Simulation summary

compound & system & method & remark & stable charge state at the a-InGa$_{3}$Zn$_{2}$O$_{8}$ VBM [e] & stable defect charge for the Fermi level at the bottom of the conduction band of amorphous InGa$_{3}$Zn$_{2}$O$_{8}$ [e] \\
\hline
a Ga vacancy with added H near the interface of amorphous HfO2 on amorphous InGa3Zn2O8 & 3.0 Å into the amorphous InGa3Zn2O8 from interface 1 & DFT-r2SCAN & one site in one model; shallow levels aren't counted; the passivant doesn't stay bonded at the defect; includes a wider rearrangement of the stack; its depth differs with its charge & 1 & -2 \\